DFT results

Sr2MgPd4Sb3 (space group P-4m2, #115), neutral Pd monovacancy (site 1 of 3), 30-atom supercell, referenced to the pure elements by LDA (remark: doubtful: it includes the strain energy of another functional's geometry) => ΔEf 1.26 eV
Ti4AuGaC2 (space group P-6m2, #187), neutral Ti monovacancy (site 2 of 2), 32-atom supercell, referenced to the pure elements by PET-OMAD-S (machine-learned potential) => ΔEf 4.80 eV
Sc4Rh2CuZn (space group R-3m, #166), neutral Sc monovacancy (8-fold site), 32-atom supercell, referenced to the pure elements by SevenNet-l3i5 (machine-learned potential) => ΔEf 1.98 eV
Ge6Si5C (space group Pm), neutral Si-on-Ge antisite (site 5 of 6), 72-atom cell, from the pure elements by LDA (remark: doubtful: it includes the strain energy of another functional's geometry) => ΔEf -0.06 eV
ScSb5Se3Te6 (space group P1), neutral Sc-on-Sb antisite (site 2 of 5), 30-atom cell, from the pure elements by SevenNet-0+D3(BJ) (machine-learned potential) => ΔEf -2.89 eV
W2MoSiC4 (space group P3m1, #156), neutral Si antisite on the Mo site, 32-atom supercell, referenced to the pure elements by SCAN+rVV10 (remark: doubtful: it includes the strain energy of another functional's geometry) => ΔEf -0.38 eV
Ca2PdIn (space group P4/mmm), neutral Ca vacancy, 32-atom cell, from the pure elements by PET-OMat-S (machine-learned potential) (remark: doubtful: it relaxed to a cell whose proportions differ from the given one's by over 8%) => ΔEf 0.87 eV
Ti5Mo3 (space group Pmm2, #25), neutral Mo antisite on the Ti site (site 4 of 4), 32-atom host supercell, Mo-rich regime by HSE06 (remark: doubtful: it includes the strain energy of another functional's geometry) => ΔEf 0.04 eV